Simulation summary

[r2SCAN+SOC] Ta2La2SrN6 (space group I4/mmm, No. 139), free holes (remark: The undoped crystal's own electrons and holes change the coefficient by 10 μV/K or more up to 10¹⁹ per cm³ at 600 K and up to 10²⁰ at 900 K, and the second set's often at heavier doping and lower temperature too. Those values, of which some even have their sign reversed, hang on the gap, and on giving electrons and holes the same relaxation time. r2SCAN usually makes a gap too narrow. HSE06 gives these bands a gap of 0.85 eV): Seebeck coefficient at 600 K and a carrier concentration of 1e+18 cm⁻³ = -110 μV K⁻¹, Seebeck coefficient at 600 K and a carrier concentration of 1e+19 cm⁻³ = 247 μV K⁻¹, Seebeck coefficient at 600 K and a carrier concentration of 1e+20 cm⁻³ = 220 μV K⁻¹, Seebeck coefficient at 600 K and a carrier concentration of 1e+21 cm⁻³ = 73 μV K⁻¹